Simulation summary

oxygen-vacancy–nitrogen complex near the interface of an amorphous HfO₂ film on amorphous InGaZn₄O₇ (within non-crystalline InGaZn₄O₇, 0.9 Å from interface no. 2) was studied in HSE06 (remark: one site in one model; one charge is only metastable; the glass itself may hold the carrier; includes a wider rearrangement of the stack; this method missed its lab check), where its (+4/+3) charge transition level above the VBM of amorphous InGaZn₄O₇ equals 2.48 eV. A surface Al atom (bonded to 3 O, and to F of the adsorbate; 0.5 Å above the adsorbate-free surface's top heavy atom) beside reacted MoF6 (split into F4Mo (on Al and O) and 2 × F (on Al)) on bare, unpassivated (0001) surface of the α polymorph of Al₂O₃ (adsorbed at an areal density of 0.73/nm²) was studied in r²SCAN on r²SCAN+rVV10 geometries (remark: other products may be lower), where its Al Bader charge (ground state) equals 2.49 e and its Bader charge of Al with the core hole (hole charge included) equals 3.00 e.